Simulation summary

O-modified TiN(100) (N → 2 O, 11.2 per nm²), initially bare, recoil ejection of Ti from the surface, single recoil event of 11.6 eV, Ti knocked outward at 0° to the surface normal, starting 0.44 Å below the highest atom, 5 Ti-O bonds to the substrate, 0.71 nm² supercell at 0 K | r²SCAN molecular dynamics | normal translational energy E$_n$ of Ti at time 8.05 fs: 10.25 eV | normal translational energy E$_n$ of Ti at time 16.75 fs: 8.49 eV | normal translational energy E$_n$ of Ti at time 24.8 fs: 6.66 eV | normal translational energy E$_n$ of Ti at time 36.21 fs: 4.20 eV | normal translational energy E$_n$ of Ti at time 50.79 fs: 2.49 eV | normal translational energy E$_n$ of Ti at time 67.63 fs: 1.59 eV